DFT results

## slab model of the antipolar orthorhombic Pbca HfO2 (010) surface (free-standing, 6 cation layers), indexed on a 10.0 × 5.2 × 5.0 Å cell, with 2 HF taken up on each face per 50 Å² cell
one-shot HSE06 on r²SCAN+rVV10 orbitals and geometries results
remark: not checked against measurements
surface energy (mean of both faces, relative to the crystal and free HF at 0 K): 0.1 J/m2
energy relative to the bulk monoclinic (P21/c) phase and free HF at 0 K: 90.7 meV per cation
energy of the crystal that it was cut from relative to the bulk monoclinic (P21/c) phase: 56.9 meV per cation

## freestanding Hf0.5Zr0.5O2 membrane with (011) faces and 8 cation layers, derived from the monoclinic P21/c polymorph, Hf and Zr in alternate planes, with 1 NH3 taken up on each face per 38 Å² cell
PBEsol on r²SCAN+rVV10 geometries results
remark: not checked against measurements
surface energy (mean of both faces, relative to the crystal and free NH3 at 0 K): 0.9 J/m2
energy relative to the bulk monoclinic (P21/c) phase and free NH3 at 0 K: 258.1 meV per cation
energy change from the bare film (per NH3 taken up, negative if favorable): -1.593 eV